DFT results

[DFT-r2SCAN] Cs2Rb2K3NaS4 (space group Fmm2) (remark: without LO-TO splitting): highest-frequency Γ mode without LO–TO splitting = 194 1/cm
[DFT-HSE06] WNi3Zn2 (space group P4/mmm): mean atomic volume = 12.2 Å³ per atom
[r2SCAN+D3(BJ)-ATM+SOC] ZnAg (space group R-3m): N(E) within ~0.2 eV of EF = 0.265 states/eV per atom, average Fermi velocity = 12.63 10⁵ m/s
[DFT-PBEsol] Sc₂BiAsO₆ (space group R3m): elastic tensor component C13 = 48.74 GPa, elastic tensor component C33 = 107.6 GPa, elastic tensor component C44 = 22.48 GPa, VRH Poisson's ratio = 0.341, polycrystalline longitudinal sound velocity = 4.945 km/s, transverse elastic wave velocity in the polycrystal = 2.431 km/s
[DFT (LDA)] Mg3Pt2In (space group P4/mmm): N(E) within ~0.2 eV of EF = 0.258 states/eV per atom, modulus of rigidity (Hill average) = 40.39 GPa, E_VRH = 104.8 GPa, elastic tensor component C11 = 194.7 GPa, elastic tensor component C12 = 34.49 GPa, elastic tensor component C13 = 54.06 GPa
[DFT-HSE06] CdCo₂P₂ (space group I4/mmm): N(E) within ~0.2 eV of EF = 0.292 states/eV per atom
[DFT-HSE06] ordered Cs₀.₅Rb₀.₅LaO₂ (space group P-6m2), +1.5% (0001) biaxial strain: computed electronic band gap = 4.47 eV
[DFT-PBEsol] ordered Cs₀.₅Rb₀.₅AgTe (space group P-3m1): min. optical phonon freq. at Γ (imag. as negative) = 34.83 1/cm
[DFT-PBEsol] CoPtNiAl₃ (space group P4mm): E_f = -0.74 eV/atom
[PET-MAD-S 1.6 (machine-learned potential)] SrLa₂Al₂ (space group Cmmm): bulk modulus B = 30 GPa
[DFT-r2SCAN] MgCa₂F₆ (space group P-31m), uniaxial strain ε = +1.5% along [0001] (remark: without LO-TO splitting): highest-frequency Γ mode without LO–TO splitting = 436 1/cm
[DFT (LDA)] CoNiCd₂ (space group P4/mmm): N(E) within ~0.2 eV of EF = 0.818 states/eV per atom, average Fermi velocity = 2.489 10⁵ m/s
[DFT-r2SCAN] GdPdSb (space group F-43m): E_f = -1.20 eV/atom
[DFT-PBEsol] YFe₂P₂ (space group I4/mmm), constrained to the YRu₂P₂ lattice (remark: without LO-TO splitting): highest-frequency Γ mode without LO–TO splitting = 337 1/cm
[HSE12] ZrSe (space group Pnma), constrained to the TiSe lattice: computed electronic band gap = 0.00 eV
[DSH] Ba₃SSe₂ (space group Immm): computed direct gap Eg,dir = 3.628 eV